Simulation summary

Q: What does PET-OMAD-S (machine-learned potential) give for Au8Cs2Rb2As3P (C222, orthorhombic) (remark: doubtful: it relaxed to a cell whose proportions differ from the given one's by over 8%)?
A: The average volume per atom is 31.7 Å³/atom.

Task: estimate the r²SCAN+SOC result for ZnLaMg (P-62m, hexagonal).
Answer: N(E) within ~0.2 eV of EF 0.873 states/eV per atom

Q: What does r²SCAN+rVV10 give for the (11-20) surface of BiSF (P63mc) (6.0 Å film)?
A: The ionization energy is 5.79 eV.

Task: estimate the HSE06+D3(BJ) result for an isolated sheet of Pt3Zr2Se10 (C2/m, monoclinic) (1 layer thick).
Answer: EA 4.41 eV